DFT results

crystal  symmetry  case  method  net spin moment of the cell [μB]  largest spin moment on one atom [μB]
TiSi7C8  Cm, no. 8  P incorporated on the C sublattice (PC) (site 6 of 8), on 1 of 16 sublattice sites  r²SCAN+rVV10  0.935  0.319